{"compound": "the gas-phase dissociation ReMe4⁺ → ReMe3⁺ + CH3", "method": "ωB97M-V//ωB97X-D3(BJ)", "remark": "not checked against measurements", "dissociation energy at 0 K [eV]": 3.04}
{"compound": "SiClI⁺ + Cl dissociation pathway of isolated SiCl₂I⁺", "method": "ωB97M-V//ωB97X-D3(BJ)", "remark": "not checked against measurements", "dissociation energy at 0 K [eV]": 4.39}
{"compound": "the gas-phase dissociation SnHEt⁺ → SnH + C2H5⁺", "method": "ωB97M-V//ωB97X-D3(BJ)", "remark": "not checked against measurements", "dissociation energy at 0 K [eV]": 2.25}
{"compound": "gas-phase dissociation MoCp(CO)3⁻ → MoCp(CO)2⁻ + CO", "method": "ωB97M-V//ωB97X-D3(BJ)", "remark": "not checked against measurements; may be wrong, to judge by measurements", "dissociation energy at 0 K [eV]": 2.80}
{"compound": "the gas-phase dissociation FeCp(SiH3)(CO)2⁺ → FeCp(CO)2⁺ + SiH3", "method": "ωB97M-V//ωB97X-D3(BJ)", "remark": "not checked against measurements; the double hybrid and the other functionals disagree", "dissociation energy at 0 K [eV]": 1.91}
{"compound": "gas-phase dissociation TeH(vinyl)⁻ → Te(vinyl)⁻ + H", "method": "ωB97M-V//ωB97X-D3(BJ)", "remark": "not checked against measurements; the ion is at best metastable", "dissociation energy at 0 K [eV]": 0.42}
{"compound": "the gas-phase dissociation GaH(NEtMe)⁺ → GaH + NEtMe⁺ (rearranged)", "method": "ωB97M-V//ωB97X-D3(BJ)", "remark": "not checked against measurements", "dissociation energy at 0 K [eV]": 0.45}
{"compound": "Rh(PF₃)₂⁺ + H dissociation pathway of isolated RhH(PF₃)₂⁺", "method": "ωB97M-V//ωB97X-D3(BJ)", "remark": "not checked against measurements", "dissociation energy at 0 K [eV]": 2.37}